Computed values

When N on the S site (site 1 of 6) in Zn5Hg2S6Se (Cm, no. 8) (N doping level: 16.7%) is calculated with r²SCAN (remark: doubtful), the total spin magnetic moment of the cell is 0.417 μ_B and the maximum local spin moment is 0.125 μ_B.